Calculations on Mg2Ti3AlS8 [R-3m] with HISS yield a largest spin moment on one atom of 0.884 μB.
With PET-MAD-S 1.6 (machine-learned potential), we obtain for the neutral point defect Si_Sn in Si₄Ge₃Sn [Amm2] (32-atom supercell, referenced to the pure elements) a defect formation energy of -0.58 eV.
With DFT (r2SCAN), we obtain for MgRuO₄ [P2/c] a lattice constant a of 4.532 Å, a lattice constant b of 5.598 Å, a lattice constant c of 5.039 Å, a density of 4.924 g/cm³, a mean distance to the nearest neighbour of 1.885 Å and a β of the conventional cell of 92.22 °.
Calculations on the neutral point defect V_Si (site 6 of 9) in SnGe₂Si₁₃ [Cm] (32-atom host supercell) with hybrid DFT (HSE06) (remark: doubtful: the cell, or its vacuum, may be too small for this result) yield a theoretical widest gap near the Fermi level of 0.754 eV and a theoretical gap between filled and empty levels of 0.754 eV.